First-principles data

Ti$_{2}$Al, slab cut parallel to the (010) plane, about 9 Å thick, with Cd for the outermost Al by r2SCAN (remark: doubtful) → work function 4.48 eV
ScCo2 [Fd-3m] by BEEF-vdW → density of states within about 0.4 eV of the Fermi level 1.149 states/eV per atom, spin polarisation near the Fermi level -47.31 %, largest spin moment on one atom 1.171 μB